First-principles data

titanium trialuminide (space group I4/mmm), freestanding 2.88 nm (101) film, D022 structure, 33 atomic layers, both faces Al-terminated and cut 0.87 Å above the next Al layer, 300 K, current along [010], by projection on atomic spheres
functional: r²SCAN
surface-state fraction G_SS/G of the ballistic conductance (states over 75% localised within 5 Å of the surface): 1 %